{"formula": "F₁₃Hf₂Na₅", "sg": "C2/m, monoclinic", "case": "Hf_Na center, site 2a at 0 0 0", "xc": "r²SCAN with HSE06 band edges", "transition level above valence band (+3/+2) [eV]": 5.79, "transition level below conduction band (+3/+2) [eV]": 3.23, "transition level above valence band (+2/+1) [eV]": 6.57, "transition level below conduction band (+2/+1) [eV]": 2.45, "transition level above valence band (+1/0) [eV]": 7.13, "transition level below conduction band (+1/0) [eV]": 1.89}
{"formula": "BaN₈OSi₆", "sg": "Imm2, orthorhombic", "case": "Vac_O center", "xc": "r²SCAN with HSE06 band edges", "remark": "further charges may be stable", "emission width at 300 K (hole capture at charge -1) [eV]": 0.67}